- trigonal BeSe₂TeZn₂ (P3m1, trigonal), (112̄0) facet, 9.9-Å-thick slab: r²SCAN E_vac − E_VBM 5.82 eV
- monoclinic Ge₃O₈Sn (P2/m, monoclinic): r²SCAN a 4.483 Å, b-axis length 2.959 Å, cell parameter along the c axis 9.023 Å
- AuSbTe (C2/m): HSE06 (remark: doubtful: it relaxed to a cell whose proportions differ from the given one's by over 8%) DOS near E_F (about ±0.4 eV) 0.205 states/eV per atom
- full-Heusler AlCo₂Fe, Co-site Ru (Ru_Co), Ru doping level: 25%: HSE06 (remark: doubtful: the cells may be in different spin or electronic states, so their differences needn't come from the stated change) DOS near E_F (about ±0.4 eV) 0.327 states/eV per atom, spin polarisation near the Fermi level -27.60 %, total magnetic moment per cell 10.15 μB, largest local spin magnetic moment μ_spin 3.306 μB
- orthorhombic Ca₃Ga₂Ge₂ (Immm, orthorhombic), neutral vacant Ge site (Va_Ge), 35-atom simulation cell: HSEsol DOS near E_F (about ±0.4 eV) 0.276 states/eV per atom
- orthorhombic Br₂CaClIn (Cmcm, orthorhombic), neutral vacant Cl site (Va_Cl), 30-atom simulation cell: rVV10 calculated largest energy gap near the Fermi level 1.942 eV, calculated electronic gap between occupied and empty levels 0.315 eV
- BaNiSn (P213), (001) surface, 13.7 Å film: PBEsol (remark: doubtful: this method may have relaxed the cell to another structure than the given one) work function Φ 3.22 eV
- tetragonal AuGaSr₄ (P4/mmm, tetragonal), (110) facet, 10.9-Å-thick slab: vdW-DF-C09 calculated bandgap 0.00 eV
- orthorhombic cadmium diphosphide (Pna2₁, orthorhombic), P-site Mn (Mn_P) (site 2 of 2), 1 of 16 replaced: LDA (remark: doubtful: it includes the strain energy of another functional's geometry) energy of substitution 2.78 eV
- monoclinic Cd₂Mg₂SeTe₃ (C2, monoclinic): MACE-MPA-0 (machine-learned potential) formation energy per atom -0.75 eV/atom
- triclinic AgAtIn₂Po₃ (P1, triclinic), In-site Zn (Zn_In) (next to 4 Po), 1 of 8 replaced: MS1 (remark: doubtful: it includes the strain energy of another functional's geometry) energy of substitution 0.46 eV
- HfCrN (P4/nmm), (100) surface, 7.7 Å film: r²SCAN (remark: doubtful) surface formation energy 2.24 J/m²
- orthorhombic PbRu₂Sn₃ (Fmm2, orthorhombic): PBEsol v_L (polycrystal) 4.437 km s⁻¹, polycrystalline transverse sound velocity 2.418 km s⁻¹, Θ_D (elastic) 297.1 K
- In3Al3B2N8 (Cmm2), neutral N vacancy (site 4 of 4), 32-atom cell, from the pure elements: LDA (remark: doubtful: it includes the strain energy of another functional's geometry) defect formation energy 2.20 eV
- orthorhombic perovskite strontium hafnium oxide (Pnma, orthorhombic), Sr-site Ba (Ba_Sr), 1 of 8 replaced: r²SCAN+rVV10 energy of substitution 0.19 eV
- Sc2Pd2Ge (C2/c): PBEsol formation energy per atom -0.91 eV/atom
- orthorhombic Hf₃Ru₂Ti (Amm2, orthorhombic): r²SCAN DOS near E_F (about ±0.4 eV) 0.934 states/eV per atom, E_mix (ref. Hf₂Ru and Ti₂Ru, both I4/mmm) 20.53 meV/atom
- hexagonal S₃Sc₄Se (P6₃/mmc, hexagonal), neutral vacant Sc site (Va_Sc) (next to 3 S and 3 Se), 48-atom supercell, elemental reference states: HSE06 (remark: doubtful: it includes the strain energy of another functional's geometry) defect formation energy 1.15 eV
- monoclinic Ge₃Si₂Sn (P2₁, monoclinic), neutral Sn-on-Si antisite defect (Sn_Si) (site 2 of 2), 24-atom supercell, elemental reference states: PBEsol defect formation energy 0.21 eV
- orthorhombic Cd₆MgS₆Se₂Zn (Fmm2, orthorhombic): PET-OMAD-S (machine-learned potential) Voigt–Reuss–Hill shear modulus 17.48 GPa, aggregate Young's modulus Y (VRH) 47.70 GPa, ω_max(Γ) of the simulation cell 324.7 cm-1, E_mix (ref. Cd₃ZnS₃Se and Cd₃MgS₃Se, both Pmm2) -0.764 meV/atom, Poisson's ratio (Hill) 0.364, v_L (polycrystal) 4.164 km s⁻¹
- tetragonal AgPt₂Sc (I4/mmm, tetragonal), neutral vacant Sc site (Va_Sc), 32-atom simulation cell: r²SCAN average nearest-neighbor outward relaxation at the defect site -0.043 Å, displacement d_max of the most displaced host atom 0.129 Å
- monoclinic Ge₇La₈Si (Cm, monoclinic): vdW-DF-C09 DOS near E_F (about ±0.4 eV) 0.789 states/eV per atom
- orthorhombic Cr₅MoP₄Zr (Amm2, orthorhombic): PBEsol (remark: doubtful: the cell and its end members may not have kept one structure) E_mix (ref. ZrCr₆P₄ and ZrMo₆P₄, both P6̄m2) -3.330 meV/atom
- CaIr2RhAl4 (R-3m), (10-10) surface, 6.1 Å film: r²SCAN+SOC (remark: doubtful: it includes the strain energy of another functional's geometry) surface formation energy 1.64 J/m²